Simulation summary

| Formula | Space group | System | Theory | Result |
|---|---|---|---|---|
| Bi2CoFeO6 | P4mm | double counting: following, kelvin: 600 | PBEsol+DMFT at 600 K, paramagnetic | paramagnet's gap by DMFT 2.1 eV; paramagnet's largest lasting local moment along one axis by DMFT 4.7 μB; largest instantaneous local moment along one axis by DMFT 4.70 μB |
| SrLaCuH6 | Cm | - | r2SCANh | volume 11 Å³ per atom |
| KAg2BS3 | Imm2, No. 44 | - | r2SCAN+rVV10 | magnetic moment 0.0 μB per atom |
| Bi2OClF3 | P-1, No. 2 | - | r2SCAN+rVV10 | magnetic moment 0.0 μB per atom |
| Ta2V3P | P63/mmc, No. 194 | - | DFT-r2SCAN | formation energy -0.5 eV per atom |
| NiO(OH) | Pmn21, No. 31 | - | DFT-r2SCAN | magnetic moment 0.2 μB per atom |
| SF2 | C2, No. 5 | - | r2SCAN+D4 | magnetic moment 0.0 μB per atom |
| LiOCN | R3m, No. 160 | compare: mixture | DFT (LDA) | volume in LDA 9.94 Å³ per atom; formation energy in LDA -1.141 eV per atom |
| Na2Fe(O2)(PO4) | P21/m, No. 11 | - | r2SCAN+U | volume 11 Å³ per atom |
| SrSmAl8 | C2/m, No. 12 | - | DFT-r2SCAN | volume 21 Å³ per atom |
| Mn3B | R-3m, No. 166 | - | DFT-r2SCAN | volume 18 Å³ per atom |
| Pt2ZrS6 | P-31m | - | HSE06+D3 | magnetic moment 0.0 μB per atom |
| Ta3W6As | P4/mmm, No. 123 | - | DFT-r2SCAN | volume 16 Å³ per atom |
| BaAs2 | Pc, No. 7 | - | DFT-r2SCAN | density 5.27 g/cm³; energy above competing phases -1 meV/atom; cohesive energy 3.57 eV/atom |
| GdNiSb | P63/mmc | - | DFT-r2SCAN | formation energy -0.9 eV per atom |
| K2Ni5P5 | I4/m, No. 87 | - | r2SCAN+rVV10 | magnetic moment 0.0 μB per atom |